Calculated properties

Ni2Ge3O8 in C2/m by PBEsol+U → effective mass of electrons 0.33 m_0
Ga2Al2N3Sb in Cmm2 by LDA → DOS within ~0.2 eV of E_F 0.327 states/eV per atom
KSrPdAg in Amm2 by OFR2 → heat of formation -0.13 eV per atom
TaNi2Si3 in P-4m2 by LDA (remark: without LO-TO splitting) → ω_max(Γ) 381 cm⁻¹
L21 ScCo2Sn by PBEsol+SOC → calculated bandgap 0.00 eV
AlBiO3 in C2/m, -1% biaxial strain in the (001) plane by HSE → lowest ω_opt(Γ) (< 0 if imaginary) 74.00 cm⁻¹
B2 RhAl in Pm-3m by HSE → DOS within ~0.2 eV of E_F 0.169 states/eV per atom, average band velocity magnitude at E_F 7.037 10⁵ m/s
YScCu in I4mm by HSEsol → K_0 66 GPa